DFT results

Compound	System	Functional	Remark	Shortest Co-C bond to the ligand that leaves, measured in the reactant before dissociation [Å]	Upper end of the range of Co–C distances to the leaving ligand in the optimized reactant structure [Å]	Summed Wiberg-Mayer bond order to the departing ligand	sum of Bader atomic charges over the leaving ligand in the reactant [e]	Electronic dissociation energy to frozen fragments [kJ/mol]
gas-phase reaction Co(iPrCp)2 → Co(iPrCp) + iPrCp	-	PBE0-D3(BJ)	a ground state's spin is unsure	2.073	2.134	1.22	-0.37	385
the gas-phase reaction Co(acac)(cod) → Co(acac) + cod	acac: acetylacetonato, cod: 1,5-cyclooctadiene	PBE0-D3(BJ)	a ground state's spin is unsure	2.037	2.216	1.28	-0.19	276
the gas-phase reaction Co(MeCp)(C2H4)2 → Co(C2H4)2 + MeCp	-	PBE0-D3(BJ)	-	2.052	2.089	1.15	-0.26	404